First-principles data

When H at an interstitial site in amorphous In-Ga oxide (In:Ga = 1:2 at. ratio) is calculated with HSE06 (relaxed in HSE06) (remark: a learned potential made the glass; not checked against measurements; in r2SCAN it would probably ionise first at some sites), the standard deviation of the easiest single hop's barrier height over sites, for H hopping from metal to metal in charge state -1 is 0.36 eV.
When F on O's site in amorphous Ga-Zn oxide (Ga:Zn = 2:1) (charge -1, as a fluoride ion, with two electrons trapped near it, with F bonded to Ga at 1.80 Å, Ga at 2.17 Å) is calculated with r²SCAN (remark: a learned potential made the glass), the ω_max of the defect (harmonic, host fixed) is 523 cm^-1 and the net charge on that F (Bader partitioning) is -0.78 e.
We ran DD-RSH-CAM on a B-for-Hf substitution (B_Hf) in HfSiO4 (hafnium orthosilicate) in I41/amd, #141 (remark: this method missed its lab check on levels) and found that its E_ZPL (electron capture, initial charge 0) is 6.25 eV, its relaxation energy E_rel (electron capture, initial charge 0) is 1.64 eV, its ⟨ħω⟩ (e⁻ capture, initial q = 0) is 85 meV, its lower-bound estimate of the Huang–Rhys parameter S for electron trapping in charge state 0 is 19.3, its classical energy barrier to non-radiative electron capture by the defect in charge state 0 is 3.25 eV and its luminescence peak if a centre of charge 0 captures an electron radiatively is 4.61 eV.
We ran r²SCAN+rVV10//rev-vdW-DF2 on the reaction Si(CH3)3(OC(CF3)(CHC(CF3)(O)))* → hfac* + Si(CH3)3* on Ru(0001) (hfac: hexafluoroacetylacetonate) (remark: the same calculation in rev-vdW-DF2 missed its lab check) and found that its barrier height from the adsorbed reactant to the transition state is 0.96 eV and its Ea,app (from the gas-phase reactant) is -2.57 eV.
When the reaction N(CH3)2* → CH3NCH2* + H* on Al/Ir-terminated IrAl(110) is calculated with r²SCAN+rVV10//rev-vdW-DF2 (remark: not checked against measurements), the energy change of the surface reaction, each species adsorbed on its own is -0.62 eV.
We ran r²SCAN on N on O's site in amorphous In-Ga oxide (In:Ga = 1:1) (at an O site originally bonded to Ga at 1.85 Å, Ga at 1.88 Å, Ga at 2.04 Å) (remark: a learned potential made the glass; not checked against measurements, and a related check on crystals missed; one site in one model) and found that its reaction energy Er for occupying the vacant O site from ½N2 (charge state going from 0 to -1, electron chemical potential at the CBM, negative if downhill) is -0.23 eV and its reaction energy Er for occupying the vacant O site from ½N2 (charge state going from +2 to -1, electron chemical potential at the CBM, negative if downhill) is 0.44 eV.
When H2O adsorbed on a full inhibitor layer of aniline (bound by aniline → C6H6N* + ½ H2; 2.0 per nm²) on bare W(110) (1.48 nm² cell) is calculated with optB88-vdW//r²SCAN+rVV10 (remark: r2SCAN+rVV10 missed its lab check on layers' densities and losses; includes a rearrangement of the surface), the molecular adsorption energy (negative if bound) is -0.76 eV.
When a surface Mo atom (bonded to O and 10 Mo, and to C and Ru of the adsorbate; 1.2 Å below the adsorbate-free surface's top heavy atom; one of 2 alike) beside reacted tricarbonyl(2,3-dimethylbutadiene)ruthenium (split into C8H10O2Ru (on Mo and O) and CO (on Mo)) on p(2×1)-O/Mo(110) (0.5 ML, threefold hollow) (coverage 0.89 × 10¹⁴ cm⁻²) is calculated with PBEsol ΔSCF on r²SCAN+rVV10 geometries (remark: its lab check passed, but had no case like this; other products may be lower), the Mo 3d5/2 binding energy (referenced to the Fermi level, calibrated to one measured line) is 227.88 eV and the binding energy offset of the molybdenum 3d5/2 photoemission peak from the substrate's own peak is -0.01 eV.
When a free-standing ZrO2 slab (parent phase: polar orthorhombic Pca21, orientation: (111), cation layers: 5) (polar direction c, 46 Å² surface cell with 2 H⁺ attached to the negative face and 2 OH⁻ to the positive face) is calculated with one-shot HSE06 on r²SCAN+rVV10 orbitals and geometries (remark: not checked against measurements; sensitive to the arrangement of H; the k-mesh can miss a band edge), the electron affinity (EA) based on the bulk conduction band edge, on the face with positive polarisation charge is 0.90 eV and the electron affinity E_vac − EC (bulk EC, surface with negative bound polarization charge) is 0.89 eV.
We ran r²SCAN-D4//ωB97X-D3(BJ) on the gas-phase electron-impact dissociative ionization ZrCl2Br + e⁻ → Br⁺ + ZrCl2 + 2e⁻ (remark: not checked against measurements) and found that its thermodynamic energy threshold E_thr at 0 K is 16.46 eV.
When the reaction Hf(NMe2)4 → HfC8H24N4(H)* (in which the surface's O-H bond parts, with what it took from the surface in brackets; Hf(NMe2)4 = tetrakis(dimethylamido)hafnium) at a full inhibitor layer of trimethoxy(propyl)silane (bound by Si(nPr)(OMe)3 + H* → SiC5H13O2* + CH4O; 2.5 per nm²) on a-HfO2 (6.7 OH/nm²) (at a gas pressure of 10 Pa, in a 1.19 nm² simulation cell) is calculated with transition-state theory on HSE06-D3(BJ)//r²SCAN+rVV10 (remark: not checked against measurements; an unconfirmed saddle; one patch of a glass that a learned potential made; the product can fall back, so it assumes a further step that takes 1 s; with estimated vibrations), the common logarithm of the net per-site reaction rate in s⁻¹ at 150 °C, competition from other reactions ignored is -24.8, the common logarithm of the net per-site reaction rate in s⁻¹ at 250 °C, competition from other reactions ignored is -24.0 and the common logarithm of the net per-site reaction rate in s⁻¹ at 350 °C, competition from other reactions ignored is -23.5.
When dissociation of adsorbed SiClF3 into SiF3* and Cl* on Si-terminated NiSi2(111) is calculated with harmonic transition-state theory on optB88-vdW//rev-vdW-DF2 (remark: the same calculation in rev-vdW-DF2 missed its lab check on barriers), the log10 of the forward rate constant in s⁻¹ at 200 °C is 4.9, the log10 of the forward rate constant in s⁻¹ at 300 °C is 6.2, the log10 of the forward rate constant in s⁻¹ at 400 °C is 7.0, the log₁₀(k_−1/s⁻¹), reverse step, per site with θ = 1 for each reacting adsorbate, T = 300 °C is -0.9 and the log10 of the reactive uptake coefficient per gas-surface collision at T = 300 °C is -6.8.